DFT results

| Compound | Space group | System | Theory | Result |
|---|---|---|---|---|
| Cu2HgSSe3Si | Cm, monoclinic | - | LC-ωPBE | reflectance R at λ = 589 nm 15.01 %; 589 nm refractive index 2.265; imaginary part of the refractive index at 589 nm 0.000; 193 nm refractive index 2.935; imaginary part of the refractive index at 193 nm 0.404 |
| A15 Mo3Si | - | (001) plane strained biaxially by +3% | r2SCAN | reflectance R at λ = 589 nm 59.04 %; 589 nm refractive index 4.424; 193 nm refractive index 1.751; imaginary part of the refractive index at 193 nm 2.708 |
| Cu6SnO8 | Fm-3m | at 1.5 GPa | PBEsol | reflectance R at λ = 589 nm 27.99 %; 589 nm refractive index 2.715; imaginary part of the refractive index at 589 nm 1.132; 193 nm refractive index 1.403; imaginary part of the refractive index at 193 nm 1.040 |
| Al6AsN2P3 | P3m1, trigonal | at 8 GPa | r2SCAN | reflectance R at λ = 589 nm 24.26 %; 589 nm refractive index 2.941; imaginary part of the refractive index at 589 nm 0.037; 193 nm refractive index 2.205; imaginary part of the refractive index at 193 nm 2.674 |